Simulation summary

1. SnY6Te2Se3 in C2/m: r²SCAN+rVV10 enthalpy of formation -1.72 eV per atom
2. SnPd4La2P3 in P-4m2: r2SCAN enthalpy of formation -0.98 eV per atom
3. NbB in Pnma: r2SCAN enthalpy of formation -0.84 eV per atom
4. Cu15Pd2La2 in R-3m: r2SCAN enthalpy of formation -0.17 eV per atom
5. CrRb2I4 in I4/mmm: r²SCAN+U+rVV10 enthalpy of formation -1.20 eV per atom
6. Rh5NiSc2B2 in P4/mbm: r2SCAN enthalpy of formation -0.75 eV per atom
7. GaPdMg3 in Pmmn: r2SCAN enthalpy of formation -0.39 eV per atom
8. InHf4C3 in P63/mmc: r2SCAN enthalpy of formation -0.97 eV per atom
9. Zr2C in P-3m1: r2SCAN enthalpy of formation -0.70 eV per atom
10. Au3WTi4 in P4/mmm: r2SCAN enthalpy of formation -0.33 eV per atom
11. W2MgBa3O9 in C2: r²SCAN+U enthalpy of formation -2.85 eV per atom
12. ZnAuLa6 in I4/mmm: r2SCAN enthalpy of formation -0.31 eV per atom
13. RhMgSc in Pnma: r2SCAN enthalpy of formation -0.62 eV per atom
14. C8H20AuF6N4P in C2/m: r²SCAN+rVV10 enthalpy of formation -0.64 eV per atom
15. RhScF6 in R-3: r2SCAN enthalpy of formation -3.01 eV per atom
16. InAu4Ge in C2/m: r2SCAN enthalpy of formation -0.03 eV per atom
17. Er5Sb3 in Pnma: r²SCAN+rVV10 enthalpy of formation -1.07 eV per atom
18. HgN2Br2 in C2/m: r²SCAN+rVV10 enthalpy of formation -0.33 eV per atom
19. Au6MnMg5 in Immm: r2SCAN enthalpy of formation -0.56 eV per atom
20. ordered K0.5Li0.5PuO2 in Cmcm: r²SCAN+U enthalpy of formation -2.87 eV per atom
21. AlZnRh2 in Fm-3m: r2SCAN enthalpy of formation -0.86 eV per atom
22. Rh3CaO6 in P21/m: r2SCAN enthalpy of formation -1.37 eV per atom
23. Sn3Ti4Hf2N3 in C2/c: r2SCAN enthalpy of formation -1.13 eV per atom
24. CuNi3 in Pm-3m: r2SCAN enthalpy of formation 0.05 eV per atom
25. AlNi2Sc4 in P63/mmc: r2SCAN enthalpy of formation -0.35 eV per atom
26. La4CSe3 in P2/c: r²SCAN+rVV10 enthalpy of formation -1.78 eV per atom
27. Ni5YAs2 in Immm: r2SCAN enthalpy of formation -0.51 eV per atom
28. tau-Co21Ti2B6: r2SCAN enthalpy of formation -0.22 eV per atom
29. Zn3NiBa2Ge4 in P-4m2: r2SCAN enthalpy of formation -0.38 eV per atom
30. IrCu6O8Cl in Fm-3m: r²SCAN+U enthalpy of formation -0.85 eV per atom
31. PtBaSi in P21/c: r2SCAN enthalpy of formation -1.00 eV per atom
32. HoTbPm2N4 in P2/m: r2SCAN enthalpy of formation -1.81 eV per atom